Simulation summary

Calculations on a manganese-for-indium substitution in bixbyite In$_2$O$_3$ (charge +1, spin 3/2, on the In site with 6 O at a mean 2.18 Å, about S6 symmetry, nucleus: In with 6 O at 2.11 to 2.22 Å, 3.82 Å from the atom with the most spin, mean of 6 alike) with DD-PBE0 on HSE06 geometries (remark: the isotropic part lacks core polarization) yield an A$_{iso}$(¹¹⁵In) of 11.8 MHz and an anisotropic ¹¹⁵In hyperfine interaction constant b (A∥ = a + 2b) of 0.46 MHz. With HSE06 ΔSCF on r2SCAN+rVV10 geometries, we obtain for a Si atom (in C6H18N3Si; bonded to 3 N, and to O of the surface) of reacted SiH(NMe2)3 (split into C6H18N3Si (on O) and H (on Ga)) on amorphous InGaZnO$_4$ bearing 6.9 OH groups per square nanometer (adsorbate coverage of 0.86 per nm²) (remark: not checked against measurements; one small patch, and a learned potential made the glass; the surface is metastable, as it has a lower form; other products may be lower) a core-level Si 2p3/2 binding-energy shift (relative to Si bonded to H and 3 N in gaseous SiH(NMe2)3) of 0.28 eV. With r2SCAN-D4//ωB97X-D3(BJ), we obtain for gaseous VOF⁻ (quartet, anion of: fluorooxovanadium) (remark: the doublet is spin-contaminated, so the true gap may differ much) an electronic energy of the doublet relative to the quartet of 0.46 eV. Calculations on a phosphorus-for-gallium substitution in CuAu-I Ga$_{0.5}$Al$_{0.5}$As (chemically ordered alloy, growth conditions giving the lowest formation energy, Δμ(P) = -0.24 eV, Δμ(Ga) = -0.9 eV with respect to elemental P and Ga) with r2SCAN with HSE06 band edges (remark: not checked against measurements) yield a formation energy in the +2 charge state with the Fermi level at the valence band maximum of 0.47 eV, a formation energy in the +1 charge state with the Fermi level at the valence band maximum of 1.13 eV, a formation energy in the 0 charge state with the Fermi level at the valence band maximum of 2.25 eV, a formation energy in the -1 charge state with the Fermi level at the valence band maximum of 3.87 eV and an E$_{form}$ (E$_F$ at midgap) of 2.06 eV. With r2SCAN+rVV10, we obtain for an Pd(110) substrate with a pseudomorphic Co coating (remark: this method missed its lab check on wetting; the slab's magnetism may be an artefact; the reference is hcp Co, though this method puts fcc lower) a ΔE$_f$ (ML 2) per atom vs. unstrained bulk metal of 0.63 eV. Calculations on gaseous Sc(SH)2⁺ (singlet, cation of: bis(sulfanyl)scandium) with ωB97X-D3(BJ) yield a Sc–S distance (center to ligand) of 2.287 Å and a θ_S-Sc-S of 110 °. With transition-state theory on r2SCAN+rVV10 (no better than guessing on published processes), we obtain for the initial uptake of dicarbonyl(cyclopentadienyl)(ethyl)ruthenium with no inhibitor on Si(100)-(2×1), with one H on each dimer atom versus amorphous SiO2 with 4.1 OH per nm² (precursor at 10 Pa) (remark: this method missed its lab check on sticking probabilities; first steps on ideal surfaces, not a film's selectivity; one patch of a glass that a learned potential made; the slab has a lower form; this approach missed its lab check on selectivity; uptake on SiO2 is rough) a log₁₀[r$_{uptake}$(H-terminated Si)/r$_{uptake}$(SiO$_2$)] at 150 °C of -14.3, a log₁₀[r$_{uptake}$(H-terminated Si)/r$_{uptake}$(SiO$_2$)] at 250 °C of -11.4 and a log₁₀[r$_{uptake}$(H-terminated Si)/r$_{uptake}$(SiO$_2$)] at 350 °C of -9.5. Calculations on a platinum-for-zirconium substitution in O$_2$Zr (P4$_2$/nmc, No. 137) with HSE06 yield a nearest-neighbour Pt–O distance, charge state +6 of 1.87 Å, an off-center distance of the Pt dopant, charge state +6 of 0.37 Å, a nearest-neighbour Pt–O distance, charge state +5 of 1.90 Å, an off-center distance of the Pt dopant, charge state +5 of 0.36 Å, a nearest-neighbour Pt–O distance, charge state +4 of 1.91 Å and an off-center distance of the Pt dopant, charge state +4 of 0.36 Å. With r2SCAN, we obtain for O vacancy with 2 added H atoms near the amorphous HfO$_2$/amorphous SiO$_2$ interface (0.3 Å from interface 1 on the amorphous HfO$_2$ side) (remark: one site in one model; a metastable level in HSE06; the glass itself may hold the carrier; the passivant doesn't stay bonded at the defect; a nearby site is lower; a lower state of another sort isn't counted; an unsure charge correction; the same calculation in HSE06 missed its lab check) a (+4/+3) charge transition level above the a-HfO$_2$ VBM of 3.48 eV. Calculations on gaseous Cu(NH2) (name: amidocopper) with ωB97M-V//ωB97X-D3(BJ) yield a change in cation energy upon geometry optimization from the neutral structure of -0.48 eV and an energy change of the anion on relaxation from the neutral geometry of -0.01 eV. With transition-state theory on rev-vdW-DF2//r2SCAN+rVV10, we obtain for the reaction Ru(tmm)(CO)3 → Ru(tmm)(CO)2* + CO* (Ru(tmm)(CO)3 = tricarbonyl(trimethylenemethane)ruthenium) at a full inhibitor layer of bis(dimethylamino)dimethylsilane (bound by SiMe2(NMe2)2 → SiC6H17N2* + ½ H2; 1.9 per nm²), less one molecule per cell, on bare Ru(0001) (1.57 nm² cell, gas at 10 Pa) (remark: not checked against measurements; from a constrained structure, not a true saddle; the product can fall back, so it assumes a further step that takes 1 s; with estimated vibrations) a log10 of the site-normalised net rate (s⁻¹) at 150 °C, parallel reactions not considered of 1.9, a log10 of the site-normalised net rate (s⁻¹) at 250 °C, parallel reactions not considered of 1.5 and a log10 of the site-normalised net rate (s⁻¹) at 350 °C, parallel reactions not considered of 1.3. Calculations on anatase TiO$_2$:Ga,P (1 Ga and 1 P at Ti sites, 16-formula-unit cell) (lowest-energy configuration found, zero stress, space group P1, axes of the ideal anatase cell with a ≤ b) with PBEsol (remark: not checked against measurements; the cell is polar, so this may be a frozen ferroelectric's response; includes local shifts around the defects) yield a P$_{ion}$ (formal charges) of 9.9 μC/cm2. With r2SCAN, we obtain for the (22-43) twin boundary in WC-type WC a min. C-C interatomic distance, d$_{min}$ of 1.42 Å, a minimum C–W separation of 2.07 Å and a min. W-W interatomic distance, d$_{min}$ of 2.53 Å. Calculations on the elementary step SiH$_2$Cl* + * → SiHCl* + H* on tetragonal MoSi$_2$(112) with Si termination with RPBE//rev-vdW-DF2 (remark: not checked against measurements) yield a reaction energy E$_{rxn}$, non-interacting separate adsorbates of -0.21 eV. Calculations on CH$_3$CH$_2$CH$_2$_ads → CH$_3$CHCH$_2$_ads + H_ads on silicon-terminated NiSi$_2$(111) with rev-vdW-DF2 (remark: not checked against measurements) yield a reaction energy E$_{rxn}$, non-interacting separate adsorbates of 0.52 eV. Calculations on an isolated pair of neutral Mg and Cu atoms (lowest electronic state found, head-on collision, by centre-of-mass energy) with scalar-relativistic Hartree-Fock (remark: not checked against measurements) yield an internuclear separation at closest approach for E = 1000 eV of 0.4403 Å and an internuclear separation at closest approach for E = 3000 eV of 0.2909 Å.